Calculations on HfAuGeSi in P4/nmm (on the lattice of HfCuGeSi) with r2SCAN meta-GGA yield a mean nearest-neighbour (NN) spacing of 2.647 Å and a mean distance between the gold site and the 12 closest atoms of 2.777 Å.

Calculations on NbWSe₅ in P2₁/m (+2.4% biaxial strain in the (100) plane) with LAK yield a calculated band-gap energy of 0.0 eV.

With PET-OMat-S (machine-learned potential), we obtain for ScHf2Fe9 in R-3m an average volume per atom of 14 Å3/atom.

Calculations on TiZn₇ in Fm3̄m with HSE06 hybrid DFT yield an average volume per atom of 15 Å3/atom.

Calculations on Pd₆InGe in I4/mmm (on the lattice of Au6InGe) with BEEF-vdW yield a DOS within ~0.2 eV of E_F of 0.684 states/eV per atom.

With DFT-LDA, we obtain for Y₂SeO₆ in I4̄2m (-2% biaxial strain in the (110) plane) (remark: doubtful) a directionally averaged hole effective mass (harmonic mean) of 1.757 m_0.

With WC, we obtain for A15 Ta₃Sb (remark: doubtful: the average over energy may be far from the value at the Fermi level itself, and can even change the other way) a DOS within ~0.2 eV of E_F of 0.374 states/eV per atom.

With r2SCAN meta-GGA, we obtain for NbSi in Cmmm a DOS within ~0.2 eV of E_F of 0.477 states/eV per atom, a Fermi velocity averaged over the Fermi surface of 7.912 10⁵ m/s, a G_H of 84.93 GPa, a Hill-averaged Young's modulus of 218.9 GPa, a Poisson's ratio from the Hill-averaged bulk and shear moduli of 0.289 and a v_L (polycrystal) of 6.678 km/s.

With r2SCAN meta-GGA, we obtain for LuScNb2Si2 in Ima2 a DOS within ~0.4 eV of E_F of 0.679 states/eV per atom.

With HSE06 hybrid DFT, we obtain for Na₅AgAs₂S₈ in Pm (+0.75% uniaxial strain along [010]) a calculated minimum vertical band gap of 2.965 eV.

With DFT-LDA, we obtain for ScGe₂BiTe₅ in P3m1 a calculated band-gap energy of 0.7 eV.

With DFT (PBEsol), we obtain for CuSiNS in R3m an average volume per atom of 19 Å3/atom.

Calculations on Rb₂SnBr₂I₂ in I4/mmm with DFT (PBEsol) (remark: without LO-TO splitting) yield a maximum zone-center phonon frequency (no LO-TO splitting) of 111 cm-1.

Calculations on MgLi2SiTe4 in I-42m with PET-MAD-S 1.6 (machine-learned potential) yield a bulk modulus of 28 GPa.

With HSE06 hybrid DFT, we obtain for Eu₃ScPt₄ in P4/mmm a ΔH_f of -1.0 eV per atom.

With HSE06 hybrid DFT, we obtain for GaB4P5 in R3m (remark: doubtful) a calculated band-gap energy of 0.2 eV.